DFT results

Compound	Space group	System	Method	Remark	Result	experiment
(11-20)-oriented SrFCl surface	P63/mmc	slab thickness = 6.2 Å	GGA-PBEsol	-	calculated direct band gap 4.782 eV	-
(110)-oriented rock-salt barium telluride surface	-	slab thickness = 12.5 Å	r2SCAN+rVV10	-	ionization energy 4.03 eV	BaTe (cubic, Fm-3m): ionisation energy 4.8 eV (298 K, photoelectric threshold)
Hf2ZrTiO8	C222	S(O) (next to 1 Hf, 1 Ti and 1 Zr), 1 of 32 replaced	rev-vdW-DF2	doubtful: it includes the strain energy of another functional's geometry	ΔE_sub 4.20 eV	-
half-Heusler IrMnSb	F-43m	neutral Sb interstitial, 24-atom cell	RPBE	-	density of states within about 0.4 eV of the Fermi energy 0.461 states/eV per atom; degree of spin polarisation around E_F 26.44 %; net μ_spin per cell 28.14 Bohr magnetons; max. atomic spin moment m_s 3.615 Bohr magnetons	-
Pb2GeSi	Pmm2	-	DFT-LDA	-	cell length a 3.873 Å; lattice constant b 4.474 Å; c lattice constant 6.760 Å; ρ_calc 7.302 g/cm³; ⟨d_NN⟩ 2.542 Å; avg. distance from Pb to its 4 NNs 2.869 Å	-
(100)-oriented LiLaVO4 surface	P4/nmm	slab thickness = 5.7 Å	GGA-PBE	-	density of states within about 0.2 eV of the Fermi energy 0.204 states/eV per atom; max. atomic spin moment m_s 0.660 Bohr magnetons	-
SnPbZr6O8F12	F-43m	-	GGA-PBEsol	-	ρ_calc 6.328 g/cm³; ⟨d_NN⟩ 2.176 Å; cell length a 10.89 Å; avg. distance from Pb to its 4 NNs 2.535 Å; avg. distance from Sn to its 4 NNs 2.497 Å	-
InAl4P5	R3m	-	r2SCAN meta-GGA	-	calculated direct band gap 2.486 eV	-
CuInAl	Fmmm	(110) surface, 4.4 Å film	GGA-PBE	-	vacuum work function 4.05 eV	-
(100)-oriented Zr2SnSiO8 surface	I-4m2	slab thickness = 10.2 Å	GGA-PBE	-	ionization energy 6.85 eV	-
HfZrO4	P-4m2	Sc substituting for Hf, 1 in 4	MACE-MPA-0 (machine-learned potential)	-	ΔE_sub 2.31 eV	-
(010)-oriented titanium monosilicide surface	Cmmm	slab thickness = 8.3 Å	GGA-PBEsol	-	⟨d_NN⟩ 2.623 Å; z_max − z_min of the slab's atomic positions 6.139 Å; minimum interatomic distance 2.622 Å	-
NbVO5	Cm	-	GGA-PBE	doubtful: it includes the strain energy of another functional's geometry	formation energy -2.40 eV atom⁻¹	-
(111)-oriented fluorite-type cobalt disilicide surface	-	slab thickness = 9.2 Å	revPBE	doubtful: it includes the strain energy of another functional's geometry	surface formation energy 1.46 J m⁻²	-
boron nitride	P-6m2	V(B)⁰ (site 1 of 2), 36-atom simulation cell	r2SCAN+rVV10	-	average outward displacement of the defect's nearest neighbors 0.066 Å; largest atomic shift in the host crystal 0.066 Å	-
(110)-oriented RhPtAl2 surface	P4/mmm	slab thickness = 4.4 Å	GGA-PBE	-	calculated band-gap energy 0.00 eV	-
B2 nickel monoaluminide	-	-	GGA-PBE	-	formation energy -0.67 eV atom⁻¹	formation enthalpy -118 kJ/mol (ordered)
(11-20)-oriented Sn2GeSTe2 surface	P3m1	slab thickness = 6.3 Å	GGA-PBE	-	ionization energy 4.41 eV	-
MgZnO2	C2/m	neutral O vacancy (next to 4 Mg and 2 Zn), 24-atom cell	r2SCAN meta-GGA	-	average outward displacement of the defect's nearest neighbors -0.038 Å; largest atomic shift in the host crystal 0.430 Å	-
Mg2Zn5O7	R3m	V(O)⁰ (site 6 of 7), 42-atom simulation cell	r2SCAN meta-GGA	-	average outward displacement of the defect's nearest neighbors -0.131 Å; largest atomic shift in the host crystal 0.177 Å	-
ZrTiS2Se2	Pm	two-dimensional structure, 1-layer-thick film	GGA-PBE	doubtful: it includes the strain energy of another functional's geometry	formation energy -1.31 eV atom⁻¹	-
WMoSe2Te2	P3m1	V(Se)⁰ (next to 3 W), 24-atom supercell, referenced to the pure elements	PET-OMAD-S (machine-learned potential)	doubtful: it includes the strain energy of another functional's geometry	formation enthalpy 3.51 eV	-
(11-20)-oriented CoFe surface	R-3m	slab thickness = 3.8 Å	EAM (force field)	-	surface formation energy 2.04 J m⁻²	-
(100)-oriented Ag3Sn surface	Pmmn	slab thickness = 9.5 Å	GGA-PBE	doubtful: it includes the strain energy of another functional's geometry	surface formation energy 0.41 J m⁻²	-